First-principles data

At the DFT-r2SCAN level, an O atom (bonded to 1 In and 3 Zn; 3.57 Å from the defect) at interstitial H (charge -1; as a hydroxyl; nearest metals Zn at 2.4 Å, Zn at 2.5 Å, Zn at 2.6 Å, In at 2.6 Å and Ga at 2.8 Å) in amorphous InGaZnO4 (remark: such values missed their lab check; a learned potential made the glass; it may ionize in a larger cell; metals trap two of the electrons, and in HSE06 such forms are almost never as stable as charge +1) shows a C_Q(¹⁷O) of 2.92 MHz and an asymmetry parameter of the nuclear quadrupole interaction of 0.67.
At the DFT-r2SCAN level, an O atom (bonded to 1 Ga and 3 Zn; 3.93 Å from the defect) at an O vacancy (charge 0; the missing O was bonded to 2 In and 2 Zn; nearest metals Zn at 1.7 Å, In at 2.2 Å, In at 2.6 Å, Zn at 3.0 Å and Ga at 3.1 Å) in amorphous In-Ga-Zn-O (In:Ga:Zn = 1:1:2) (remark: such values missed their lab check; a learned potential made the glass) shows a C_Q(¹⁷O) of -1.92 MHz and an asymmetry parameter of the nuclear quadrupole interaction of 0.67.
At the LAK on r2SCAN geometries level, an O atom (bonded to 4 Zn at 1.91 to 2.05 Å) in gallium zinc oxide (amorphous, 1 Ga per 5 Zn) (quenched, defect-free, sample ID 1) (remark: such values missed their lab check; a learned potential made the glass) shows a C_Q(¹⁷O) of 1.71 MHz.
At the DFT-r2SCAN level, an O atom (bonded to 3 Ga; 3.99 Å from the defect) at interstitial H (charge +1; as a hydroxyl; nearest metals Ga at 2.2 Å, Ga at 2.3 Å, Ga at 2.6 Å, Ga at 2.9 Å and Ga at 2.9 Å) in Ga₂O₃ with an amorphous structure (remark: such values missed their lab check; a learned potential made the glass; includes a lasting rearrangement of the glass) shows a C_Q(¹⁷O) of 5.57 MHz and an asymmetry parameter of the nuclear quadrupole interaction of 0.45.
At the DFT-r2SCAN level, an O atom (bonded to 2 In, 1 Ga and 1 Zn at 1.85 to 2.33 Å) in amorphous In-Ga-Zn oxide (In:Ga:Zn = 2:1:1) (defect-free, quenched sample 2) (remark: such values missed their lab check; a learned potential made the glass) shows a C_Q(¹⁷O) of -2.62 MHz and an asymmetry parameter of the nuclear quadrupole interaction of 0.69.
At the r2SCAN with semicore states level, an O atom (bonded to 1 In and 3 Zn at 1.94 to 2.20 Å) (the higher in coupling of 2 such) in amorphous In-Ga-Zn-O (In:Ga:Zn = 1:1:4) (quenched, defect-free, sample ID 1) (remark: such values missed their lab check; a learned potential made the glass) shows a C_Q(¹⁷O) of 2.62 MHz.
At the LAK on r2SCAN geometries level, an O atom (bonded to 3 Ga; 3.16 Å from the defect) at an O vacancy (charge 0; the missing O was bonded to 1 In and 2 Ga; nearest metals Ga at 1.6 Å, Ga at 1.8 Å, In at 2.2 Å, Ga at 3.2 Å and Ga at 3.5 Å) in indium gallium oxide (amorphous, 1 In per 2 Ga) (remark: such values missed their lab check; a learned potential made the glass) shows a C_Q(¹⁷O) of 4.23 MHz.
According to LAK on r2SCAN geometries, an O atom (bonded to 1 In, 2 Ga and 1 Zn; 2.84 Å from the defect) at an O vacancy holding one H (charge -1; as H on metal; the missing O was bonded to 1 Ga and 2 Zn; nearest metals Zn at 2.0 Å, Zn at 2.0 Å, Ga at 2.1 Å, In at 2.6 Å and Ga at 3.3 Å) in amorphous In-Ga-Zn-O (In:Ga:Zn = 5:1:3) (remark: such values missed their lab check; a learned potential made the glass; metals trap two of the electrons, and in HSE06 such forms are almost never as stable as charge +1) has a C_Q(¹⁷O) of 3.14 MHz.
According to HSE06 on r2SCAN geometries, an O atom (of a hydroxyl; neighbours Zn at 2.00 Å (which has 4 O), In at 2.13 Å (6 O), In at 2.22 Å (6 O); H at 1.026 Å; 1.03 Å from the defect) at interstitial H (charge +1; as a hydroxyl; nearest metals Zn at 2.2 Å, Zn at 2.6 Å, In at 2.6 Å, In at 2.7 Å and In at 2.8 Å) in amorphous In-Ga-Zn oxide (In:Ga:Zn = 4:2:3) (remark: such values missed their lab check; a learned potential made the glass) has a C_Q(¹⁷O) of -3.23 MHz and an asymmetry parameter of the nuclear quadrupole interaction of 0.41.
According to HSE06 on r2SCAN geometries, an O atom (bonded to 2 In and 1 Ga; 3.98 Å from the defect) at an O vacancy (charge 0; the missing O was bonded to 1 In and 2 Ga; nearest metals Ga at 2.0 Å, In at 2.0 Å, Ga at 2.7 Å, Ga at 3.2 Å and In at 3.5 Å) in indium gallium oxide (amorphous, 3 In per 1 Ga) (remark: such values missed their lab check; a learned potential made the glass) has a C_Q(¹⁷O) of -4.76 MHz.
At the DFT-r2SCAN level, an O atom (bonded to 3 Ga; 2.95 Å from the defect) at an O vacancy (charge 0; the missing O was bonded to 1 Ga and 3 Zn; nearest metals Zn at 1.4 Å, Ga at 1.6 Å, Zn at 2.0 Å, Zn at 2.0 Å and Ga at 3.1 Å) in amorphous In-Ga-Zn oxide (In:Ga:Zn = 1:3:2) (remark: such values missed their lab check; a learned potential made the glass) shows a C_Q(¹⁷O) of 4.47 MHz and an asymmetry parameter of the nuclear quadrupole interaction of 0.40.
At the LAK on r2SCAN geometries level, an O atom (bonded to 2 Ga and 1 Zn at 1.81 to 1.97 Å) in amorphous Ga-Zn oxide (Ga:Zn = 5:1) (defect-free, quenched sample 2) (remark: such values missed their lab check; a learned potential made the glass) shows a C_Q(¹⁷O) of 4.74 MHz.
At the DFT-r2SCAN level, an O atom (bonded to 1 In and 3 Zn; 2.76 Å from the defect) at an O vacancy holding two H (charge +2; as one H on metal and a hydroxyl; the missing O was bonded to 2 In and 2 Zn; nearest metals Zn at 1.8 Å, Zn at 2.3 Å, In at 2.5 Å, In at 2.6 Å and Zn at 2.8 Å) in indium zinc oxide (amorphous, 1 In per 3 Zn) (remark: such values missed their lab check; a learned potential made the glass; the sign means little, as η is near 1) shows a C_Q(¹⁷O) of 1.00 MHz and an asymmetry parameter of the nuclear quadrupole interaction of 0.97.
According to HSE06 on r2SCAN geometries, an O atom (bonded to 4 In at 2.11 to 2.18 Å) in amorphous In-Ga-Zn-O (In:Ga:Zn = 3:1:1) (quenched, defect-free, sample ID 4) (remark: such values missed their lab check; a learned potential made the glass) has a C_Q(¹⁷O) of -2.32 MHz.
At the DFT-r2SCAN level, an O atom (bonded to 3 In and 1 Zn; 3.34 Å from the defect) at interstitial H (charge +1; as a hydroxyl; nearest metals Zn at 2.4 Å, In at 2.7 Å, In at 2.7 Å, Zn at 2.8 Å and In at 2.9 Å) in indium zinc oxide (amorphous, 2 In per 1 Zn) (remark: such values missed their lab check; a learned potential made the glass; includes a lasting rearrangement of the glass) shows a C_Q(¹⁷O) of 3.70 MHz and an asymmetry parameter of the nuclear quadrupole interaction of 0.42.
According to LAK on r2SCAN geometries, an O atom (bonded to 2 In, 1 Ga and 1 Zn at 2.00 to 2.13 Å) in amorphous In-Ga-Zn-O (In:Ga:Zn = 4:1:1) (quenched, defect-free, sample ID 4) (remark: such values missed their lab check; a learned potential made the glass) has a C_Q(¹⁷O) of -1.61 MHz.